Simulation summary

Q: What does r2SCAN+rVV10 give for monoclinic Pd1 Se3 Sn1 (No. 12)?
A: The RMS atomic displacement (Se, a axis, 298 K) is 0.158 angstrom, the b-axis RMS displacement of Se at 298 K is 0.101 angstrom and the 298 K rms displacement ⟨u_c²⟩^(1/2) of selenium atoms is 0.124 angstrom.

Task: estimate the r2SCAN result for tetragonal Mn1 Pd4 (No. 87).
Answer: 298 K rms displacement ⟨u_c²⟩^(1/2) of manganese atoms 0.084 angstrom, square root of the mean-square displacement (MSD) of Mn along an axis normal to c at 298 K 0.083 angstrom, 298 K rms displacement ⟨u_c²⟩^(1/2) of palladium atoms 0.076 angstrom and square root of the mean-square displacement (MSD) of Pd along an axis normal to c at 298 K 0.076 angstrom

Task: estimate the r2SCAN result for tetragonal Co1 Ho2 In8 (No. 123).
Answer: 298 K rms displacement ⟨u_c²⟩^(1/2) of holmium atoms 0.086 angstrom, square root of the mean-square displacement (MSD) of Ho along an axis normal to c at 298 K 0.082 angstrom, 298 K rms displacement ⟨u_c²⟩^(1/2) of cobalt atoms 0.095 angstrom, square root of the mean-square displacement (MSD) of Co along an axis normal to c at 298 K 0.081 angstrom, 298 K rms displacement ⟨u_c²⟩^(1/2) of indium atoms 0.094 angstrom and square root of the mean-square displacement (MSD) of In along an axis normal to c at 298 K 0.097 angstrom

Task: estimate the r2SCAN+rVV10 result for monoclinic ordered Hf0.5Zr0.5S3 (No. 6).
Answer: RMS atomic displacement (Hf, a axis, 298 K) 0.084 angstrom, b-axis RMS displacement of Hf at 298 K 0.065 angstrom, 298 K rms displacement ⟨u_c²⟩^(1/2) of hafnium atoms 0.084 angstrom, RMS atomic displacement (Zr, a axis, 298 K) 0.081 angstrom, b-axis RMS displacement of Zr at 298 K 0.065 angstrom and 298 K rms displacement ⟨u_c²⟩^(1/2) of zirconium atoms 0.085 angstrom

Task: estimate the r2SCAN+rVV10 result for monoclinic Se2 Si1 (No. 14).
Answer: RMS atomic displacement (Si, a axis, 298 K) 0.146 angstrom, b-axis RMS displacement of Si at 298 K 0.126 angstrom, 298 K rms displacement ⟨u_c²⟩^(1/2) of silicon atoms 0.126 angstrom, RMS atomic displacement (Se, a axis, 298 K) 0.160 angstrom, b-axis RMS displacement of Se at 298 K 0.138 angstrom and 298 K rms displacement ⟨u_c²⟩^(1/2) of selenium atoms 0.145 angstrom

Q: What does r2SCAN give for monoclinic F5 Mg4 N1 (No. 12)?
A: The RMS atomic displacement (Mg, a axis, 298 K) is 0.077 angstrom, the b-axis RMS displacement of Mg at 298 K is 0.079 angstrom, the 298 K rms displacement ⟨u_c²⟩^(1/2) of magnesium atoms is 0.094 angstrom, the RMS atomic displacement (N, a axis, 298 K) is 0.072 angstrom, the b-axis RMS displacement of N at 298 K is 0.071 angstrom and the 298 K rms displacement ⟨u_c²⟩^(1/2) of nitrogen atoms is 0.082 angstrom.

Task: estimate the r2SCAN+rVV10 result for Mg2Al2Te2S3 (P-3m1).
Answer: 298 K rms displacement ⟨u_c²⟩^(1/2) of sulfur atoms 0.100 angstrom and square root of the mean-square displacement (MSD) of S along an axis normal to c at 298 K 0.108 angstrom

Q: What does r2SCAN give for monoclinic Cr2 Mn1 Se4 (No. 12)?
A: The RMS atomic displacement (Mn, a axis, 298 K) is 0.101 angstrom, the b-axis RMS displacement of Mn at 298 K is 0.109 angstrom, the 298 K rms displacement ⟨u_c²⟩^(1/2) of manganese atoms is 0.112 angstrom, the RMS atomic displacement (Cr, a axis, 298 K) is 0.086 angstrom, the b-axis RMS displacement of Cr at 298 K is 0.078 angstrom and the 298 K rms displacement ⟨u_c²⟩^(1/2) of chromium atoms is 0.077 angstrom.

Task: estimate the r2SCAN result for hexagonal Co1 Ga1 Hf1 (No. 189).
Answer: 298 K rms displacement ⟨u_c²⟩^(1/2) of hafnium atoms 0.061 angstrom, square root of the mean-square displacement (MSD) of Hf along an axis normal to c at 298 K 0.070 angstrom, 298 K rms displacement ⟨u_c²⟩^(1/2) of cobalt atoms 0.074 angstrom, square root of the mean-square displacement (MSD) of Co along an axis normal to c at 298 K 0.066 angstrom, 298 K rms displacement ⟨u_c²⟩^(1/2) of gallium atoms 0.080 angstrom and square root of the mean-square displacement (MSD) of Ga along an axis normal to c at 298 K 0.069 angstrom

Task: estimate the r2SCAN result for LiTa3O8 (P21/c).
Answer: RMS atomic displacement (Li, a axis, 298 K) 0.154 angstrom, b-axis RMS displacement of Li at 298 K 0.120 angstrom, 298 K rms displacement ⟨u_c²⟩^(1/2) of lithium atoms 0.142 angstrom, RMS atomic displacement (Ta, a axis, 298 K) 0.062 angstrom, b-axis RMS displacement of Ta at 298 K 0.062 angstrom and 298 K rms displacement ⟨u_c²⟩^(1/2) of tantalum atoms 0.062 angstrom

Q: What does r2SCAN+rVV10 give for monoclinic Ba6 Se1 Te5 (No. 12)?
A: The RMS atomic displacement (Ba, a axis, 298 K) is 0.114 angstrom, the b-axis RMS displacement of Ba at 298 K is 0.114 angstrom, the 298 K rms displacement ⟨u_c²⟩^(1/2) of barium atoms is 0.114 angstrom, the RMS atomic displacement (Te, a axis, 298 K) is 0.115 angstrom, the b-axis RMS displacement of Te at 298 K is 0.115 angstrom and the 298 K rms displacement ⟨u_c²⟩^(1/2) of tellurium atoms is 0.115 angstrom.

Q: What does r2SCAN give for monoclinic I1 Pr3 S8 Si2 (No. 15)?
A: The RMS atomic displacement (S, a axis, 298 K) is 0.100 angstrom, the b-axis RMS displacement of S at 298 K is 0.101 angstrom, the 298 K rms displacement ⟨u_c²⟩^(1/2) of sulfur atoms is 0.101 angstrom, the RMS atomic displacement (I, a axis, 298 K) is 0.109 angstrom, the b-axis RMS displacement of I at 298 K is 0.103 angstrom and the 298 K rms displacement ⟨u_c²⟩^(1/2) of iodine atoms is 0.192 angstrom.

Q: What does r2SCAN give for orthorhombic B2 Li2 S5 (No. 63)?
A: The RMS atomic displacement (Li, a axis, 298 K) is 0.201 angstrom, the b-axis RMS displacement of Li at 298 K is 0.159 angstrom, the 298 K rms displacement ⟨u_c²⟩^(1/2) of lithium atoms is 0.161 angstrom, the RMS atomic displacement (B, a axis, 298 K) is 0.136 angstrom, the b-axis RMS displacement of B at 298 K is 0.130 angstrom and the 298 K rms displacement ⟨u_c²⟩^(1/2) of boron atoms is 0.135 angstrom.

Task: estimate the r2SCAN+U result for orthorhombic YTiO3.
Answer: RMS atomic displacement (Y, a axis, 298 K) 0.064 angstrom, b-axis RMS displacement of Y at 298 K 0.075 angstrom, 298 K rms displacement ⟨u_c²⟩^(1/2) of yttrium atoms 0.071 angstrom, RMS atomic displacement (Ti, a axis, 298 K) 0.059 angstrom, b-axis RMS displacement of Ti at 298 K 0.060 angstrom and 298 K rms displacement ⟨u_c²⟩^(1/2) of titanium atoms 0.060 angstrom

Q: What does r2SCAN+U give for triclinic Ni1 O10 U3 (No. 2)?
A: The RMS atomic displacement (O, a axis, 298 K) is 0.100 angstrom, the b-axis RMS displacement of O at 298 K is 0.101 angstrom and the 298 K rms displacement ⟨u_c²⟩^(1/2) of oxygen atoms is 0.099 angstrom.

Q: What does r2SCAN give for MgH2Se2O8 (P21/c)?
A: The RMS atomic displacement (Se, a axis, 298 K) is 0.097 angstrom, the b-axis RMS displacement of Se at 298 K is 0.090 angstrom, the 298 K rms displacement ⟨u_c²⟩^(1/2) of selenium atoms is 0.103 angstrom, the RMS atomic displacement (O, a axis, 298 K) is 0.135 angstrom, the b-axis RMS displacement of O at 298 K is 0.129 angstrom and the 298 K rms displacement ⟨u_c²⟩^(1/2) of oxygen atoms is 0.134 angstrom.

Task: estimate the r2SCAN+U result for Lu2Co(SO4)2(TeO3)2 (P-1).
Answer: RMS atomic displacement (Lu, a axis, 298 K) 0.081 angstrom, b-axis RMS displacement of Lu at 298 K 0.087 angstrom, 298 K rms displacement ⟨u_c²⟩^(1/2) of lutetium atoms 0.088 angstrom, RMS atomic displacement (Co, a axis, 298 K) 0.080 angstrom, b-axis RMS displacement of Co at 298 K 0.096 angstrom and 298 K rms displacement ⟨u_c²⟩^(1/2) of cobalt atoms 0.092 angstrom

Task: estimate the r2SCAN result for tetragonal Be2 Dy2 Ge1 O7 (No. 113).
Answer: 298 K rms displacement ⟨u_c²⟩^(1/2) of oxygen atoms 0.069 angstrom and square root of the mean-square displacement (MSD) of O along an axis normal to c at 298 K 0.076 angstrom

Q: What does r2SCAN+rVV10 give for tetragonal Ag1 In1 Mn2 Te4 (No. 121)?
A: The 298 K rms displacement ⟨u_c²⟩^(1/2) of silver atoms is 0.180 angstrom, the square root of the mean-square displacement (MSD) of Ag along an axis normal to c at 298 K is 0.177 angstrom, the 298 K rms displacement ⟨u_c²⟩^(1/2) of manganese atoms is 0.144 angstrom, the square root of the mean-square displacement (MSD) of Mn along an axis normal to c at 298 K is 0.146 angstrom, the 298 K rms displacement ⟨u_c²⟩^(1/2) of indium atoms is 0.134 angstrom and the square root of the mean-square displacement (MSD) of In along an axis normal to c at 298 K is 0.138 angstrom.

Q: What does r2SCAN give for orthorhombic Al1 Ni2 Tb2 (No. 71)?
A: The RMS atomic displacement (Al, a axis, 298 K) is 0.081 angstrom, the b-axis RMS displacement of Al at 298 K is 0.082 angstrom and the 298 K rms displacement ⟨u_c²⟩^(1/2) of aluminum atoms is 0.095 angstrom.

Task: estimate the r2SCAN result for orthorhombic Ca1 O3 Pt1 (No. 62).
Answer: RMS atomic displacement (O, a axis, 298 K) 0.081 angstrom, b-axis RMS displacement of O at 298 K 0.089 angstrom and 298 K rms displacement ⟨u_c²⟩^(1/2) of oxygen atoms 0.081 angstrom

Task: estimate the r2SCAN result for orthorhombic Al1 B4 Cr3 (No. 47).
Answer: RMS atomic displacement (B, a axis, 298 K) 0.063 angstrom, b-axis RMS displacement of B at 298 K 0.055 angstrom and 298 K rms displacement ⟨u_c²⟩^(1/2) of boron atoms 0.058 angstrom

Q: What does r2SCAN give for triclinic Ba1 F7 P1 (No. 2)?
A: The RMS atomic displacement (Ba, a axis, 298 K) is 0.101 angstrom, the b-axis RMS displacement of Ba at 298 K is 0.127 angstrom, the 298 K rms displacement ⟨u_c²⟩^(1/2) of barium atoms is 0.119 angstrom, the RMS atomic displacement (P, a axis, 298 K) is 0.118 angstrom, the b-axis RMS displacement of P at 298 K is 0.108 angstrom and the 298 K rms displacement ⟨u_c²⟩^(1/2) of phosphorus atoms is 0.113 angstrom.

Task: estimate the r2SCAN result for orthorhombic Ag1 Br1 F8 Rb2 (No. 71).
Answer: RMS atomic displacement (Br, a axis, 298 K) 0.130 angstrom, b-axis RMS displacement of Br at 298 K 0.130 angstrom, 298 K rms displacement ⟨u_c²⟩^(1/2) of bromine atoms 0.112 angstrom, RMS atomic displacement (F, a axis, 298 K) 0.188 angstrom, b-axis RMS displacement of F at 298 K 0.182 angstrom and 298 K rms displacement ⟨u_c²⟩^(1/2) of fluorine atoms 0.152 angstrom